formula; space group; system; functional; remark; result
Cu5Al2Si; I4/mmm; (100) surface plane, d_slab = 7.5 Å; r2SCAN; doubtful: the cells may differ in a second way, such as a distortion that only some of them made, so their differences needn't come from the stated change; average DOS within approximately ±0.2 eV of the Fermi level 0.263 states/eV per atom
TiMoSi; Pnma; (001) surface plane, d_slab = 4.0 Å; vdW-DF2; -; average DOS within approximately ±0.2 eV of the Fermi level 0.859 states/eV per atom
Y2Ni6B; -; (111) slab, slab thickness of about 9 Å, indexed in the ordered cell, Y atoms nearest the surface replaced with Dy; PBEsol; -; "average DOS within approximately ±0.2 eV of the Fermi level 1.177 states/eV per atom; spin polarization near the Fermi level -69.60 %; highest spin moment of any atom 4.698 Bohr magnetons"
SrNi2Si; Pmmn; (100) surface, 6.0 Å film; r2SCAN; -; average DOS within approximately ±0.2 eV of the Fermi level 0.609 states/eV per atom
ScPd; Cmcm; (010) surface plane, d_slab = 9.8 Å; HSEsol; -; average DOS within approximately ±0.2 eV of the Fermi level 0.535 states/eV per atom
Fe3Al2; Fdd2; (100) surface plane, d_slab = 8.6 Å; r2SCAN; doubtful: the cells may differ in a second way, such as a distortion that only some of them made, so their differences needn't come from the stated change; "average DOS within approximately ±0.2 eV of the Fermi level 0.546 states/eV per atom; spin polarization near the Fermi level -40.55 %; highest spin moment of any atom 2.710 Bohr magnetons"
WPd4; I4/m; (001) surface plane, d_slab = 7.6 Å; r2SCAN; -; average DOS within approximately ±0.2 eV of the Fermi level 0.804 states/eV per atom
Ti5Zn4Al; P4/mmm; -; PBEsol; -; "average DOS within approximately ±0.2 eV of the Fermi level 1.011 states/eV per atom; spin polarization near the Fermi level -4.53 %; highest spin moment of any atom 0.179 Bohr magnetons"